First-principles data

| Crystal | Symmetry | System | Functional | Result |
|---|---|---|---|---|
| 3C-SiC | F-43m | C on Si's site next to C on Si's site, 3C polytype, charge +1, spin 1/2, about Cs symmetry, nucleus: C with 4 Si at 1.88 to 1.89 Å, 2.93 Å from the atom with the most spin, mean of 2 alike | hybrid DFT (HSE06) | A_iso(¹³C) 14.5 MHz; dipolar part of the ¹³C hyperfine interaction, (A∥ − A_iso)/2 3.95 MHz; integrated spin magnetization in the atom's Voronoi volume 0.036 electrons; s-projected spin magnetization within the atom's PAW sphere 0.003 electrons; net p-electron spin within the atom's projector augmented-wave sphere 0.020 electrons |
| C | Fd-3m | Mn on C's site, charge 0, spin 1/2, about D2d symmetry, nucleus: C with 4 C at 1.51 to 1.55 Å, 2.56 Å from the atom with the most spin, mean of 8 alike | DD-PBE0 on HSE06 geometries | A_iso(¹³C) 4.93 MHz; dipolar part of the ¹³C hyperfine interaction, (A∥ − A_iso)/2 1.40 MHz; integrated spin magnetization in the atom's Voronoi volume 0.004 electrons |